Simulation summary

r²SCAN run on In-Zn-O in the amorphous phase (In:Zn at. ratio 1:5), 13 O atoms (those within 4 Å of the defect) at interstitial H (charge -1; as H on metal; nearest metals Zn at 1.7 Å, Zn at 1.7 Å, Zn at 2.9 Å, Zn at 3.1 Å and Zn at 3.2 Å) (remark: not checked against measurements; a learned potential made the glass; usually not the lowest form at this charge; without the cell's charged background, about 0.2 eV higher per unit of positive charge) finished: mean initial-state O 1s binding-energy shift (relative to the same atoms without the defect) = -0.08 eV